ilmenite-type ZnGeO3 (R-3, no. 148), Na_Ge, 1/8 substitution by r2SCAN+D3(BJ) -> calculated largest energy gap near the Fermi level 2.286 eV, calculated energy separation between the highest filled and lowest empty states 0.335 eV
AgPS (Pnma, no. 62) by evGW@r2SCAN -> calculated largest energy gap near the Fermi level 0.868 eV, calculated energy separation between the highest filled and lowest empty states 0.868 eV